| compound | symmetry | case | theory | E$_{strain}$ [meV/atom] | average of the two in-plane principal stresses (tension taken as positive) [GPa] |
|---|---|---|---|---|---|
| Sr$_{10}$Ge$_{3}$Si$_{3}$ | F222 | +3% biaxial strain in the (100) plane, other dimensions held | PET-OMAD-S (machine-learned potential) | 13.51 | 2.145 |